Computed values

InSnO2 (space group I4/mmm) | DFT-r2SCAN | magnetization M: 0.0 μB per atom
tetragonal Pd₂ZnS₃ (space group No. 119) | DFT-HSE06 | theoretical band gap: 1.6 eV
monoclinic La₂Si₂ON₄ (space group No. 4) | DFT-PBEsol | magnetization M: 0.0 μB per atom
HfSnO4 (space group Pmmm) | an optimally tuned hybrid (PBE-based) | short-range HFX fraction α_SR (tuned): 25.2 % | spread of the Wannier function used for tuning: 0.87 Å²
pyrite-type CdSe₂, (100) surface plane | r²SCAN+rVV10 | surface energy per unit area: 0.4 J/m2
hexagonal Be₄Zr₃Se (space group No. 187) | DFT-r2SCAN | volume per atom: 15 Å³ per atom
monoclinic silicon ditelluride (space group No. 14), temperature: 300 | Boltzmann equation in r²SCAN | lattice thermal conductivity (κ_xx + κ_yy + κ_zz)/3 at 300 K in r2SCAN: 0.81 W/(m·K) | lattice contribution to the thermal conductivity along the least conducting axis at 300 K, calculated by solving the BTE with the r²SCAN functional: 0.57 W/(m·K) | highest-to-lowest directional ratio of lattice thermal conductivity κ_l at 300 K obtained by solving the BTE with r2SCAN force constants: 1.65 | average phonon broadening relative to mode frequency at 300 K from the BTE with the r2SCAN functional: 1.04 % | relative coherence contribution to the lattice thermal conductivity at 300 K (BTE, r2SCAN): 15.56 %
tetragonal Ni₄Co₃Fe (space group No. 123) | DFT-r2SCAN | bulk modulus B: 216 GPa
rhombohedral Mo₆MgO₁₂ (space group No. 148) | DFT-r2SCAN | formation energy from the elements: -2.0 eV/atom
triclinic Mo₆ZrO₂₀ (space group No. 2) | rev-vdW-DF2 | volume per atom: 15 Å³ per atom
orthorhombic Al₈Sc₃Ge (space group No. 47), spin polarization neglected | DFT-r2SCAN | mass density: 3.43 g cm⁻³ | cohesion energy: 4.18 eV/atom | DOS at the Fermi level: 0.314 per eV per atom
cubic SnZnLi (space group No. 216) | r²SCAN+rVV10 | formation energy from the elements: -0.2 eV/atom
cubic Mn₃NTe (space group No. 221), double counting: fixed, bands: r2scan, kelvin: 600 | r²SCAN+DMFT at 600 K with a fixed double counting, paramagnetic, with an assumed rate for phonons | electrical resistivity at 600 K from dynamical mean-field theory: 285 μΩ-cm | DMFT thermopower in the paramagnetic state at 600 K: -29 μV K⁻¹
L10 NiPt (space group P4/mmm), (101) surface | DFT-r2SCAN | workfunction: 5.0 eV
orthorhombic Pt₃MgO₆ (space group No. 65), element: Mg | harmonic phonons in HSE06 (as a correction to r²SCAN's) | HSE06 rms displacement of Mg along one axis at 0 K: 0.0576 Å | HSE06 rms displacement of Mg along one axis at 298 K: 0.091 Å
tetragonal Bi₁₂LaSr₁₅Br₄ (space group No. 139) | r²SCAN+rVV10 | shear elastic modulus: 11 GPa | modulus of elasticity: 30 GPa
tetragonal Be₄MgSe₅ (space group No. 82), temperature: 300 | r²SCAN+rVV10 | κ_L along the highest-κ direction at 300 K (r2SCAN, BTE): 28.91 W/(m·K) | isotropic average of the lattice thermal conductivity tensor at 300 K without isotopic disorder (phonon Boltzmann equation, r2SCAN meta-GGA): 34.33 W/(m·K) | four-phonon scattering rate of heat-carrying phonons normalized to their total rate at 300 K (Boltzmann equation, r2SCAN functional): 5.7 % | phonon mean free path at 50% cumulative lattice thermal conductivity at 300 K (BTE, r2SCAN): 174.5 nm | aa component of the lattice thermal conductivity tensor at 300 K (BTE with r2SCAN force constants): 28.91 W/(m·K) | κ_lat,b (300 K, BTE, r2SCAN): 28.91 W/(m·K)
tetragonal Ta₂HfSb (space group No. 131) | r²SCAN+rVV10 | volume per atom: 19 Å³ per atom
tetragonal Be₆As₂Se₃ (space group No. 119) | r²SCAN+rVV10 | magnetization M: 0.0 μB per atom
CaHg3Ti4O12 (space group Im-3) | DFT-HSE06 | theoretical minimum vertical gap between the valence and conduction bands: 3.08 eV
trigonal GaInSe₃ (space group No. 156), bands: hse06, direction: fastest, kelvin: 300, field: 100, length: 50 | ensemble Monte Carlo (on r²SCAN's valleys corrected by HSE06) | peak drift velocity v_p of electrons: 1.63 10⁷ cm/s | electric field to reach 90% of the maximum electron drift velocity: 20 kV/cm | threshold field E_th for peak electron velocity: 27 kV/cm | (v_peak − v_d(2E_peak))/v_peak for electrons: 31 % | electron drift velocity at 100 kV/cm: 0.80 10⁷ cm/s | ensemble-averaged electron energy at a field strength of 100 kV/cm: 0.779 eV
monoclinic Ni₄Co₃LiSi₁₄ (space group No. 12) | DFT-r2SCAN | volume per atom: 12 Å³ per atom
wurtzite MgS (space group P63mc) | r²SCAN+rVV10 | maximum electromechanical coupling coefficient k_t²: 7.6 % | maximum longitudinal piezoelectric coefficient d_33: 13.8 pC/N | maximum longitudinal piezoelectric constant e_33: 0.65 C/m2 | largest thin-film transverse piezoelectric coefficient e31,f: 0.61 C/m2 | largest g_33 over all crystal orientations: 193.1 mV m/N | largest ratio of the squared effective piezoelectric coefficient e31,f to the absolute permittivity: 5.7 GPa
monoclinic TaHg₂BiO₃F₃ (space group No. 7) | r²SCAN+rVV10 | width of the transparency window above the lowest plasmon: 2.03 eV | photon-energy span of the hyperbolic band: 1.90 eV | CIELAB chroma: 23 | L*: 61 | colour coordinate a*: 8 | yellowness (b*): 22
monoclinic Rh₈Ni₃ (space group No. 12), (112̄) surface plane | DFT-r2SCAN | workfunction: 4.6 eV
CuAu3Ga2Al2Te8 (space group P-4), temperature: 600, bands: hse06, carriers: holes, doping: 19 | strained cells' stresses (r²SCAN+rVV10) | longitudinal (P-wave) modulus fed into AMSET: 87 GPa
trigonal MoW₂S₆ (space group No. 156), temperature: 300, mass of: W, mass: 96.0 | Boltzmann equation in r²SCAN+rVV10, with W's mass set to 96 | directionally averaged κ_L at 300 K from the r2SCAN phonon BTE with one element's mass altered: 81.26 W/(m·K) | maximum directional κ_L at 300 K from the r2SCAN phonon Boltzmann transport equation with one element's mass modified: 120.91 W/(m·K) | lattice thermal conductivity along the least conductive direction at 300 K (BTE, r2SCAN, one element's atomic mass modified): 1.97 W/(m·K) | κ_L,max/κ_L,min at 300 K (r²SCAN, BTE, mass of one element modified): 61.38 | mean phonon thermal conductivity of the isotopically pure crystal at 300 K from the Boltzmann transport equation in r2SCAN, with the mass of one element altered: 88.90 W/(m·K) | average phonon linewidth-to-frequency ratio at 300 K from the r2SCAN Boltzmann transport equation with the mass of one element modified: 0.18 %
RbKBi2O6 (space group P4/mmm) | DFT-r2SCAN | root-mean-square Fermi speed ⟨v_F²⟩^(1/2): 2.68 10⁵ m/s | plasma frequency along the a axis: 2.50 eV | ω_p (E ∥ b): 2.50 eV | intraband plasma frequency for c-axis polarisation: 2.49 eV
orthorhombic BiPb₄In (space group No. 38), (011) surface plane | DFT-r2SCAN | surface energy per unit area: 0.3 J/m2
Be4AlSbTe4 (space group R3m) | r²SCAN+rVV10 | formation energy from the elements: -0.4 eV/atom
orthorhombic WMn₁₅O₃₂ (space group No. 69) | r²SCAN+U | shear elastic modulus: 117 GPa | modulus of elasticity: 301 GPa
orthorhombic Cu₃TeS₂ (space group No. 44), (051) surface plane | DFT-r2SCAN | surface energy per unit area: 0.5 J/m2